Simulation summary

inward diffusion of N at the Mo/Si-terminated tetragonal MoSi2(110) surface (the most weakly bound atom of an adsorbed layer of 5.6 N atoms/nm² (3 per cell), with the others left on the surface, from its most stable site up to 2.15 Å deep to that 2.15 to 4.3 Å deep) was studied in rev-vdW-DF2 (remark: not checked against measurements; metastable, as a structure with another adatom moved lies lower; not the effective barrier, as the route passes a lower minimum that would trap the atom), where its energy of the saddle point relative to the starting site, without zero-point energy equals 2.28 eV.